Calculated properties

ring-opening step cyclo[C(CH2C)CHCHCHCH]* -> CHCHCHCHCCH2C* on the Ir(100) surface by harmonic transition-state theory on RPBE//rev-vdW-DF2 -> base-10 logarithm of the forward reaction rate constant in s⁻¹ at 200 °C 1.3, base-10 logarithm of the forward reaction rate constant in s⁻¹ at 300 °C 3.3, base-10 logarithm of the forward reaction rate constant in s⁻¹ at 400 °C 4.8, log10 of the reverse rate coefficient in s⁻¹ at 300 °C 6.7
dissociation of adsorbed RuO(C6H6) into adsorbed Ru(C6H6) and O on Ru(0001) by harmonic transition-state theory on RPBE//rev-vdW-DF2 (remark: an adsorbate's ring lies on the surface, and has nearly left its metal) -> base-10 logarithm of the forward reaction rate constant in s⁻¹ at 200 °C 13.0, base-10 logarithm of the forward reaction rate constant in s⁻¹ at 300 °C 13.1, base-10 logarithm of the forward reaction rate constant in s⁻¹ at 400 °C 13.1
reaction Rh(Me-amd)(CO)2* → Rh(CO)2* + Me-amd* on Rh(111) precovered with 5.1 C2H5 per nm², 1.57 nm² cell, Me-amd: N,N'-dimethylacetamidinate by harmonic transition-state theory on rev-vdW-DF2 (remark: this method missed its lab check on clean surfaces' barriers; a ligand is bound by another atom than usual; no saddle, and the path may rise further; may be too fast, as any rise to the separated fragments isn't counted) -> base-10 logarithm of the forward reaction rate constant in s⁻¹ at 200 °C -3.1, base-10 logarithm of the forward reaction rate constant in s⁻¹ at 300 °C -0.5, base-10 logarithm of the forward reaction rate constant in s⁻¹ at 400 °C 1.3
the reaction COH* → CO* + H* on Mo/Si-terminated tetragonal MoSi2(110) by harmonic transition-state theory on RPBE//rev-vdW-DF2 -> base-10 logarithm of the forward reaction rate constant in s⁻¹ at 200 °C 4.5, base-10 logarithm of the forward reaction rate constant in s⁻¹ at 300 °C 5.9, base-10 logarithm of the forward reaction rate constant in s⁻¹ at 400 °C 7.0, base-10 logarithm of the per-site reverse rate constant in s⁻¹ at 300 °C and unit coverages -3.8
reaction MoO2(acac)2* → MoO2(CH3C(O)CC(CH3)O)(acac)* + H* on Mo(110) precovered with 4.6 NH per nm², 1.75 nm² cell, acac: acetylacetonate by harmonic transition-state theory on optB88-vdW//rev-vdW-DF2 (remark: the same calculation in rev-vdW-DF2 missed its lab check on clean surfaces' barriers; may be too fast, as any rise to the separated fragments isn't counted) -> base-10 logarithm of the forward reaction rate constant in s⁻¹ at 200 °C 7.0, base-10 logarithm of the forward reaction rate constant in s⁻¹ at 300 °C 8.1, base-10 logarithm of the forward reaction rate constant in s⁻¹ at 400 °C 8.9, log10 of the reactive sticking probability at 300 °C, assuming no blocking by the layer 0.0
the reaction CHCNH* → CHCN* + H* on Al/Cu-terminated θ-CuAl2(101) by harmonic transition-state theory on rev-vdW-DF2 (remark: this method missed its lab check on barriers) -> base-10 logarithm of the forward reaction rate constant in s⁻¹ at 200 °C 3.1, base-10 logarithm of the forward reaction rate constant in s⁻¹ at 300 °C 5.0, base-10 logarithm of the forward reaction rate constant in s⁻¹ at 400 °C 6.4, base-10 logarithm of the per-site reverse rate constant in s⁻¹ at 300 °C and unit coverages 1.5
elementary step Si2H6* → SiH3SiH2* + H* on NiSi(111) (Ni/Si termination, PF3 precoverage 2.6 nm⁻²), in-plane cell area 1.16 nm² by harmonic transition-state theory on r²SCAN+rVV10//rev-vdW-DF2 (remark: the same calculation in rev-vdW-DF2 missed its lab check on clean surfaces' barriers; the layer rearranges into a higher form than its reference, and a lower one may exist) -> base-10 logarithm of the forward reaction rate constant in s⁻¹ at 200 °C 10.5, base-10 logarithm of the forward reaction rate constant in s⁻¹ at 300 °C 10.8, base-10 logarithm of the forward reaction rate constant in s⁻¹ at 400 °C 10.9, base-10 logarithm of the per-site reverse rate constant in s⁻¹ at 300 °C and unit coverages -1.3
reaction Al(C2H5)2(dmap)* → Al(C2H5)2* + dmap* on Al/Cu-terminated η2-CuAl(001) (axes b < c < a), dmap: 1-dimethylamino-2-propoxide by harmonic transition-state theory on r²SCAN+rVV10//rev-vdW-DF2 (remark: the same calculation in rev-vdW-DF2 missed its lab check on barriers; no saddle was found on the path) -> base-10 logarithm of the forward reaction rate constant in s⁻¹ at 200 °C 3.9, base-10 logarithm of the forward reaction rate constant in s⁻¹ at 300 °C 5.9, base-10 logarithm of the forward reaction rate constant in s⁻¹ at 400 °C 7.2, base-10 logarithm of the per-site reverse rate constant in s⁻¹ at 300 °C and unit coverages 9.7, log10 γ at 300 °C, γ = reaction probability per gas-surface collision 0.0
the reaction Al(N(CH3)2)2* + NiCl2* → Al(N(CH3)2)2Cl* + NiCl* on Al-terminated NiAl(100) by harmonic transition-state theory on rev-vdW-DF2 (remark: this method missed its lab check on barriers; the saddle is only one stage's, and another may be higher; DFT didn't follow the whole path) -> log10 of the forward rate coefficient in s⁻¹ per surface site at 200 °C, for unit coverages of the reactants 6.7, log10 of the forward rate coefficient in s⁻¹ per surface site at 300 °C, for unit coverages of the reactants 8.0, log10 of the forward rate coefficient in s⁻¹ per surface site at 400 °C, for unit coverages of the reactants 8.9, base-10 logarithm of the per-site reverse rate constant in s⁻¹ at 300 °C and unit coverages 5.4